crystal, space group, theory, result
Gd3CBr5, P-1, r²SCAN+rVV10, Bader partial charge averaged over Gd sites 1.70 e; Bader partial charge averaged over C sites -1.48 e; Bader partial charge averaged over Br sites -0.73 e
Ag4 F6 Ni1, P4/mnc, r²SCAN+U, 4d-projected electron count per Ag site in the occupied bands 9.9; centre of gravity of the occupied Ag 4d states with respect to the top of the valence band -1.01 eV; 3d-projected electron count per Ni site in the occupied bands 8.2; centre of gravity of the occupied Ni 3d states with respect to the top of the valence band -2.52 eV; 2p-projected electron count per F site in the occupied bands 5.7; centre of gravity of the occupied F 2p states with respect to the top of the valence band -3.59 eV
ordered Mg₀.₅Zn₀.₅Pt₂Ga, R-3m, r²SCAN, electric field gradient (EFG) Vzz at magnesium nuclei -0.07 ×10²¹ V/m²; EFG asymmetry (Mg) 0.00; magnitude of the Mg quadrupole coupling constant 0.355 MHz; highest zero-field quadrupole resonance frequency of the Mg nuclei 0.106 MHz; electric field gradient (EFG) Vzz at zinc nuclei -1.31 ×10²¹ V/m²; EFG asymmetry (Zn) 0.00
Hf2FeGe, P21/m, r²SCAN, elastic stiffness constant C44 112 GPa; elastic stiffness constant C55 53.7 GPa; elastic stiffness constant C66 104 GPa; elastic stiffness constant C15 -8.7 GPa; elastic stiffness constant C25 15.7 GPa; elastic stiffness constant C35 -14.1 GPa